DFT results

formula & system & method & remark & result \\
\hline
amorphous indium gallium zinc oxide with an atomic ratio of In:Ga:Zn = 4:2:3 & Ga atom (neighbours O at 1.82, 1.87 and 1.89 Å; H at 1.58 Å; nearest metal Zn at 3.20 Å; 1.58 Å from the defect) at an O vacancy with one H 3.4 Å away (charge -1; as H on metal; the missing O was bonded to 1 In, 1 Ga and 2 Zn; the metals nearest to the vacant site are In at 1.4 Å, In at 2.1 Å, In at 2.1 Å, Zn at 3.0 Å and Ga at 3.4 Å) & LAK on r2SCAN geometries & such values missed their lab check; a learned potential made the glass; metals trap two of the electrons, and in HSE06 such forms are almost never as stable as charge +1 & ⁷¹Ga quadrupolar coupling constant C_Q 17.3 MHz; electric field gradient asymmetry parameter 0.66 \\
amorphous In-Ga-Zn oxide (In:Ga:Zn = 2:3:1) & Ga atom (bonded to 5 O at 1.87 to 2.11 Å), defect-free, quenched sample 8 & r2SCAN with semicore states & such values missed their lab check; a learned potential made the glass & ⁷¹Ga quadrupolar coupling constant C_Q -19.9 MHz \\
non-crystalline Ga-Zn oxide of metal composition Ga:Zn = 5:1 & Ga atom (bonded to 5 O; to 6 O without the defect; 3.77 Å from the defect) at interstitial H (charge +1; as a hydroxyl; nearest metals Ga at 2.3 Å, Ga at 2.3 Å, Ga at 2.5 Å, Ga at 3.3 Å and Ga at 3.3 Å) & LAK on r2SCAN geometries & such values missed their lab check; a learned potential made the glass & ⁷¹Ga quadrupolar coupling constant C_Q -14.7 MHz \\
Ga$_{2}$O$_{3}$ (amorphous) & Ga atom (bonded to 4 O; 3.41 Å from the defect) at an O vacancy holding two H (charge 0; as two H on metals; the missing O was bonded to 3 Ga; nearest metals Ga at 1.9 Å, Ga at 2.2 Å, Ga at 2.6 Å, Ga at 2.7 Å and Ga at 2.9 Å) & HSE06 on r2SCAN geometries & such values missed their lab check; a learned potential made the glass & ⁷¹Ga quadrupolar coupling constant C_Q 21.7 MHz \\
amorphous indium gallium zinc oxide with an atomic ratio of In:Ga:Zn = 3:2:1 & Ga atom (bonded to 4 O; 3.36 Å from the defect) at an O vacancy (charge +2; the missing O was bonded to 3 In; nearest metals In at 2.0 Å, In at 2.3 Å, In at 2.4 Å, Ga at 3.1 Å and Ga at 3.4 Å) & HSE06 on r2SCAN geometries & such values missed their lab check; a learned potential made the glass; the sign means little, as η is near 1 & ⁷¹Ga quadrupolar coupling constant C_Q 9.8 MHz \\
non-crystalline InGaZnO$_{4}$ formed by cooling at 270 kelvin per picosecond & Ga atom (bonded to 4 O; 3.51 Å from the defect) at an O vacancy with one H 2.3 Å away (charge -1; as H on metal; the missing O was bonded to 2 In and 2 Zn; the metals nearest to the vacant site are Zn at 1.6 Å, In at 1.8 Å, Zn at 1.9 Å, In at 2.3 Å and Ga at 3.4 Å) & r²SCAN & such values missed their lab check; a learned potential made the glass; it may ionize in a larger cell; metals trap two of the electrons, and in HSE06 such forms are almost never as stable as charge +1; the sign means little, as η is near 1 & ⁷¹Ga quadrupolar coupling constant C_Q 7.7 MHz; electric field gradient asymmetry parameter 0.99 \\
amorphous indium gallium zinc oxide with an atomic ratio of In:Ga:Zn = 1:4:1 & Ga atom (bonded to 4 O at 1.79 to 1.89 Å), quenched, defect-free, sample ID 5 & r2SCAN with semicore states & such values missed their lab check; a learned potential made the glass & ⁷¹Ga quadrupolar coupling constant C_Q 17.1 MHz \\
amorphous In-Ga oxide (In:Ga = 1:5) & Ga atom (bonded to 4 O; 3.46 Å from the defect) at interstitial H (charge +1; as a hydroxyl; nearest metals Ga at 2.4 Å, Ga at 2.5 Å, Ga at 2.6 Å, Ga at 3.0 Å and Ga at 3.4 Å) & HSE06 on r2SCAN geometries & such values missed their lab check; a learned potential made the glass & ⁷¹Ga quadrupolar coupling constant C_Q 15.4 MHz \\
amorphous Ga-Zn oxide (Ga:Zn = 1:1) & Ga atom (neighbours O at 1.80, 1.91, 1.98, 2.03 and 2.09 Å; nearest metal Ga at 2.99 Å; 2.48 Å from the defect) at interstitial H (charge +1; as a hydroxyl; nearest metals Zn at 2.5 Å, Ga at 2.5 Å, Zn at 2.5 Å, Zn at 2.6 Å and Ga at 2.8 Å) & LAK on r2SCAN geometries & such values missed their lab check; a learned potential made the glass; includes a lasting rearrangement of the glass & ⁷¹Ga quadrupolar coupling constant C_Q -12.5 MHz; electric field gradient asymmetry parameter 0.85 \\
non-crystalline In-Ga oxide of metal composition In:Ga = 1:2 & Ga atom (bonded to 4 O at 1.80 to 1.93 Å), quenched, defect-free, sample ID 8 & r2SCAN with semicore states & such values missed their lab check; a learned potential made the glass & ⁷¹Ga quadrupolar coupling constant C_Q 24.2 MHz \\
amorphous indium gallium zinc oxide with an atomic ratio of In:Ga:Zn = 1:3:6 & Ga atom (bonded to 4 O; 2.92 Å from the defect) at an O vacancy holding one H (charge -1; as H on metal; the missing O was bonded to 1 In, 1 Ga and 2 Zn; nearest metals Zn at 1.6 Å, Zn at 1.8 Å, Ga at 2.2 Å, In at 2.3 Å and Zn at 2.6 Å) & HSE06 on r2SCAN geometries & such values missed their lab check; a learned potential made the glass; it may ionize in a larger cell; metals trap two of the electrons, and in HSE06 such forms are almost never as stable as charge +1; the sign means little, as η is near 1 & ⁷¹Ga quadrupolar coupling constant C_Q -14.2 MHz \\
amorphous indium gallium zinc oxide with an atomic ratio of In:Ga:Zn = 5:1:3 & Ga atom (bonded to 5 O at 1.82 to 2.25 Å), quenched, defect-free, sample ID 6 & LAK on r2SCAN geometries & such values missed their lab check; a learned potential made the glass; the sign means little, as η is near 1 & ⁷¹Ga quadrupolar coupling constant C_Q -18.8 MHz \\